First-principles data

| Compound | System | Method | Minimum C–Ir separation [Å] | Bader charge on the carbon solute [e] | Voronoi atomic volume at the carbon solute [Å^3] |
|---|---|---|---|---|---|
| high-Σ asymmetric grain boundary in fcc Ir (Σ75, 52.2°, planes (3 -4 0)/(2 -11 10)) with interstitial C | site at rank 51 of 160 in descending stability according to a machine-learned interatomic potential, solute atoms per area 0.9 nm⁻² | DFT (r2SCAN) | 1.92 | -0.54 | 10.2 |